[r2SCAN] Ca5Ir2Zn5 [C2/m]: mean atomic volume = 23.3 Å^3/atom